At the r2SCAN level, the (010) surface of GaAl4As5 [Cm] (8.0 Å film) shows a conduction band minimum below the vacuum level of 4.10 eV. According to MACE-MPA-0 (machine-learned potential), the (100) facet of HfTiO4 [I-4m2] (5.9 Å slab) has a surface energy of 0.76 J/m².